Computed values

K$_{2}$Co$_{3}$O$_{4}$ (C2/c) by PBE+U → largest spin moment on one atom 2.630 μB